Calculated properties

Task: estimate the rev-vdW-DF2//r²SCAN+rVV10 result for BCl3 on OH/H-terminated GaAs(110), one OH per top Ga and one H per top As (coverage 0.74 per nm², reacted: split into BOHCl2 (with OH from the surface, unbound) and Cl (on Ga), 1 B-Cl bond opened) (remark: not checked against measurements; the surface is metastable, as it has a lower form; other products may be lower).
Answer: reactive chemisorption energy, gas-phase reference (negative = exothermic) -2.18 eV

Task: estimate the HSE06-D3//r²SCAN+rVV10 result for F2 on Si0.5Ge0.5(100) with mixed Si–Ge dimers, OH on the Si end and H on the Ge end, on alternate sides of the row (coverage 0.82 per nm², reacted: split into 2 × F (on Si), 1 F-F bond opened) (remark: not checked against measurements; one random arrangement of the alloy).
Answer: reactive chemisorption energy, gas-phase reference (negative = exothermic) -7.84 eV

Task: estimate the r²SCAN+rVV10 result for GaMe3 adsorbed on GaN(0001), with three F for every four top Ga atoms (coverage 0.95 per nm², reacted: split into GaC2H6 (on F and Ga) and CH3 (on Ga), 1 Ga-C bond opened) (remark: not checked against measurements; the slab has an unscreened polarization field; other products may be lower).
Answer: reactive chemisorption energy, gas-phase reference (negative = exothermic) -3.38 eV

Task: estimate the rev-vdW-DF2 result for Hf(NEtMe)4 adsorbed on bare Ti(0001) (coverage 0.64 per nm², reacted: split into HfC12H30N4 (on Ti) and 2 × H (on Ti), 3 C-H bonds opened and 1 Hf-H and 1 Hf-C bonds formed) (remark: the same calculation in r2SCAN+rVV10 missed its lab check; other products may be lower).
Answer: reactive chemisorption energy, gas-phase reference (negative = exothermic) -6.64 eV

Task: estimate the vdW-DF2 result for the OH + bare WC(0001) (W-terminated) system (coverage 1.14 per nm², reacted: split into O (on W) and H (on W), 1 O-H bond opened) (remark: the same calculation in r2SCAN+rVV10 missed its lab check; other products may be lower).
Answer: reactive chemisorption energy, gas-phase reference (negative = exothermic) -5.30 eV

Q: What does r²SCAN+rVV10 give for InMe3 adsorbed on fluorinated rutile GeO2(110), with 5.6 terminal F and 5.6 bridging F per nm² (coverage 0.93 per nm², reacted: split into InC2H6 (on F) and CH3F (with F from the surface, unbound), 1 In-C bond opened) (remark: not checked against measurements; depends on the slab's thickness; other products may be lower)?
A: The reactive chemisorption energy, gas-phase reference (negative = exothermic) is -1.55 eV.

Q: What does r²SCAN+rVV10 give for O3 on zinc-blende ZnS(110) covered by one H2S per top-layer Zn, one third dissociated to SH + H (coverage 0.82 per nm², reacted: split into O2H (with H from the surface, on S) and SOH (with SH from the surface, on Zn), 1 O-O bond opened) (remark: not checked against measurements; other products may be lower)?
A: The reactive chemisorption energy, gas-phase reference (negative = exothermic) is -3.62 eV.

Task: estimate the r²SCAN+rVV10 result for CCTBA on a clean Pt(111) surface (coverage 0.94 per nm², reacted: split into Co2C12H9O6 (on Pt) and H (on Pt), 2 Co-C and 1 C-H bonds opened) (remark: this method missed its lab check; other products may be lower).
Answer: reactive chemisorption energy, gas-phase reference (negative = exothermic) -6.11 eV

Q: What does RPBE-D3//r²SCAN+rVV10 give for MoCl5 adsorbed on hydroxylated bixbyite In2O3(111), with 3.4 bridging OH per nm² (coverage 0.56 per nm², reacted: split into MoOCl4 (with O from the surface, on In and O) and Cl (on In), 1 Mo-Cl bond opened) (remark: not checked against measurements; other products may be lower)?
A: The reactive chemisorption energy, gas-phase reference (negative = exothermic) is -3.61 eV.

Q: What does r²SCAN+rVV10 give for ZnEt2 adsorbed on fluorinated rutile SnO2(110), with 4.7 terminal F and 4.7 bridging F per nm² (coverage 0.78 per nm², reacted: its Zn on 2 F and 1 O, rearranged, and in the adsorbate 2 Zn-C bonds opened and 1 Zn-H and 1 C-C bonds formed) (remark: not checked against measurements; electrons probably enter the slab's conduction band, so it's sensitive to the cell and method; depends on the slab's thickness; other products may be lower)?
A: The reactive chemisorption energy, gas-phase reference (negative = exothermic) is -2.58 eV.

Task: estimate the HSE06-D3//r²SCAN+rVV10 result for MoCl5 on free-standing monolayer MoS2 with 1/16 of the top-layer S atoms removed (coverage 0.72 per nm², reacted: split into MoCl4 (unbound) and Cl (on Mo), 1 Mo-Cl bond opened) (remark: not checked against measurements; other products may be lower).
Answer: reactive chemisorption energy, gas-phase reference (negative = exothermic) -2.41 eV

Q: What does r²SCAN+rVV10 give for the Si2H6 + bare TiN(111) (Ti-terminated) system (coverage 1.08 per nm², reacted: split into Si2H3 (on Ti) and 3 × H (on Ti), 3 Si-H bonds opened) (remark: this method missed its lab check; the slab's magnetism is unchecked; the slab's magnetism is probably much exaggerated; other products may be lower)?
A: The reactive chemisorption energy, gas-phase reference (negative = exothermic) is -7.44 eV.

Task: estimate the rev-vdW-DF2//r²SCAN+rVV10 result for Sn(NMe2)4 adsorbed on Si(100)-(2×1), with one F on each dimer atom (coverage 0.85 per nm², reacted: split into SnC6H18N3F (with F from the surface, unbound) and C2H6N (on Si), 1 Sn-N bond opened) (remark: not checked against measurements; other products may be lower).
Answer: reactive chemisorption energy, gas-phase reference (negative = exothermic) -1.28 eV

Task: estimate the RPBE-D3//r²SCAN+rVV10 result for Cl2 adsorbed on fluorinated bixbyite Y2O3(111) with 3.1 bridging F per nm² (coverage 0.52 per nm², reacted: split into Cl (on Y) and Cl (on O), 1 Cl-Cl bond opened) (remark: not checked against measurements; other products may be lower).
Answer: reactive chemisorption energy, gas-phase reference (negative = exothermic) -1.65 eV

Task: estimate the RPBE-D3//r²SCAN+rVV10 result for F2 on rutile TiO2(110) with a chlorinated surface of 2.6 terminal and 2.6 bridging Cl per nm² (coverage 0.87 per nm², reacted: split into 2 × F (on Ti), 1 F-F bond opened) (remark: not checked against measurements; depends on the slab's thickness; other products may be lower).
Answer: reactive chemisorption energy, gas-phase reference (negative = exothermic) -4.64 eV

Task: estimate the rev-vdW-DF2 result for (benzene)(1,3-cyclohexadiene)ruthenium adsorbed on Ru(0001), with a quarter layer of O in hcp hollows (2×2) (coverage 0.99 per nm², reacted: split into RuC6H8 (on O and Ru) and C6H6 (unbound), 6 Ru-C bonds opened) (remark: not checked against measurements; other products may be lower).
Answer: reactive chemisorption energy, gas-phase reference (negative = exothermic) -1.93 eV

Q: What does HSE06-D3//r²SCAN+rVV10 give for the N adatom on H-terminated Ge(111), each top Ge atom bearing one H (coverage 0.80 per nm², reacted: NH (with H from the surface, on Ge)) (remark: not checked against measurements; other products may be lower)?
A: The reactive chemisorption energy, gas-phase reference (negative = exothermic) is -3.42 eV.

Task: estimate the RPBE-D3//r²SCAN+rVV10 result for InMe3 adsorbed on bare monoclinic WO3(001) (coverage 0.92 per nm², reacted: split into InC2H6 (on O) and CH3 (on O), 1 In-C bond opened) (remark: not checked against measurements; electrons probably enter the slab's conduction band, so it's sensitive to the cell and method; other products may be lower).
Answer: reactive chemisorption energy, gas-phase reference (negative = exothermic) -1.52 eV

Task: estimate the ωB97M-V//r²SCAN+rVV10 result for CF adsorbate on a bare m-ZrO2(-111) slab (coverage 0.75 per nm², reacted: split into C (on O and Zr) and F (on Zr), 1 C-F bond opened) (remark: not checked against measurements; other products may be lower).
Answer: reactive chemisorption energy, gas-phase reference (negative = exothermic) -3.88 eV

Q: What does RPBE-D3//r²SCAN+rVV10 give for acetic acid adsorbed on bare α-Al2O3(1-102) (coverage 0.82 per nm², reacted: split into C2H3O2 (on Al) and H (on O), 1 O-H bond opened) (remark: other products may be lower)?
A: The reactive chemisorption energy, gas-phase reference (negative = exothermic) is -2.65 eV.

Task: estimate the HSE06-D3//r²SCAN+rVV10 result for SiH3(NiPr2) adsorbed on the clean Cu2O(111) surface (coverage 0.81 per nm², reacted: split into SiC6H16N (on Cu and O) and H (on Cu), 1 Si-H bond opened) (remark: not checked against measurements; other products may be lower).
Answer: reactive chemisorption energy, gas-phase reference (negative = exothermic) -2.92 eV

Task: estimate the r²SCAN+rVV10 result for SiHCl3 on the unhydroxylated clean wz-ZnO(10-10) surface (coverage 0.75 per nm², reacted: split into SiHCl2 (on O and Zn) and Cl (on Zn), 1 Si-Cl bond opened) (remark: not checked against measurements; other products may be lower).
Answer: reactive chemisorption energy, gas-phase reference (negative = exothermic) -2.80 eV

Q: What does vdW-DF2 give for acetic acid adsorbed on bare Re(0001) (coverage 0.95 per nm², reacted: split into C2H4O (on Re) and O (on Re), 1 C-O bond opened) (remark: the same calculation in r2SCAN+rVV10 missed its lab check; other products may be lower)?
A: The reactive chemisorption energy, gas-phase reference (negative = exothermic) is -0.97 eV.

Task: estimate the RPBE-D3//r²SCAN+rVV10 result for Hf(NMe2)4 adsorbed on amorphous Ta2O5 with 4.7 OH per nm² (coverage 0.79 per nm², reacted: HfC8H26N4 (with H2 from the surface, on O)) (remark: not checked against measurements; one small patch, and a learned potential made the glass; the surface is metastable, as it has a lower form; other products may be lower).
Answer: reactive chemisorption energy, gas-phase reference (negative = exothermic) -4.02 eV

Q: What does ωB97M-V//r²SCAN+rVV10 give for SiHCl3 on hydroxylated β-Ga2O3(010) (5.8 terminal and 5.8 bridging OH per nm²) (coverage 0.73 per nm², reacted: split into SiHCl2 (on O) and Cl (on Ga), 1 Si-Cl bond opened) (remark: not checked against measurements; other products may be lower)?
A: The reactive chemisorption energy, gas-phase reference (negative = exothermic) is -1.56 eV.

Q: What does rev-vdW-DF2//r²SCAN+rVV10 give for Ta(NMe2)5 adsorbed on bare monoclinic HfO2(001) (coverage 0.95 per nm², reacted: split into TaC8H24N4 (on Hf and O) and C2H6N (on Hf), 1 Ta-N bond opened) (remark: not checked against measurements; the clean slab may have lower forms; other products may be lower)?
A: The reactive chemisorption energy, gas-phase reference (negative = exothermic) is -2.36 eV.

Q: What does HSE06-D3//r²SCAN+rVV10 give for WF6 adsorbed on AlN(10-10), with one NH2 on each top Al and one H on each top N (coverage 1.08 per nm², reacted: split into WNH2F5 (with NH2 from the surface, on N) and F (on Al), 1 W-F bond opened) (remark: not checked against measurements; other products may be lower)?
A: The reactive chemisorption energy, gas-phase reference (negative = exothermic) is -1.93 eV.

Q: What does ωB97M-V//r²SCAN+rVV10 give for acetylacetone (enol) adsorbed on bare tetragonal SrTiO3(001), SrO-ended (coverage 0.83 per nm², reacted: split into C5H7O2 (on Sr) and H (on O), 1 O-H bond opened) (remark: the real surface's reconstruction is left out; other products may be lower)?
A: The reactive chemisorption energy, gas-phase reference (negative = exothermic) is -2.63 eV.

Q: What does RPBE give for GeH4 adsorbed on the W(110)(2×1)-O surface with O in threefold hollows at 1/2 ML (coverage 0.88 per nm², reacted: split into GeH3 (on W) and H (on W), 1 Ge-H bond opened) (remark: not checked against measurements; other products may be lower)?
A: The reactive chemisorption energy, gas-phase reference (negative = exothermic) is -0.78 eV.

Task: estimate the HSE06-D3//r²SCAN+rVV10 result for aniline adsorbed on bare β-Si3N4(10-10) (coverage 0.76 per nm², reacted: split into C6H6N (on Si) and H (on N), 1 N-H bond opened) (remark: not checked against measurements; other products may be lower).
Answer: reactive chemisorption energy, gas-phase reference (negative = exothermic) -4.67 eV

Q: What does ωB97M-V//r²SCAN+rVV10 give for InMe3 adsorbed on bare GaSb(110) (coverage 0.63 per nm², reacted: split into InC2H6 (on Sb) and CH3 (on Ga), 1 In-C bond opened) (remark: the same calculation in r2SCAN+rVV10 missed its lab check)?
A: The reactive chemisorption energy, gas-phase reference (negative = exothermic) is -1.77 eV.

Task: estimate the rev-vdW-DF2 result for Ta(NMe2)5 adsorbed on bare NiSi(010), in the setting Pnma, whose b is the shortest axis (coverage 0.44 per nm², reacted: split into TaC8H24N4 (on Ni and Si) and C2H6N (on Ni and Si), 1 Ta-N bond opened) (remark: not checked against measurements; the thin slab distorts; the surface is metastable, as it has a lower form; other products may be lower).
Answer: reactive chemisorption energy, gas-phase reference (negative = exothermic) -2.46 eV